| Crystal | System | Method | Remark | Energy to release H to an interstitial site 5.0 Å into amorphous SiO<sub>2</sub>, Fermi level at mid-gap of amorphous InGaZnO<sub>4</sub> [eV] |
|---|---|---|---|---|
| V_O with added H near the a-SiO<sub>2</sub>/a-InGaZnO<sub>4</sub> interface (model 2) | 5.7 Å into the amorphous SiO2 from interface 1 | r2SCAN meta-GGA | one site in one model; the passivant doesn't stay bonded at the defect; binding against interstitial H probably comes from the glass's unlike sites, not an attraction; its depth differs with its charge; not checked against measurements | 0.69 |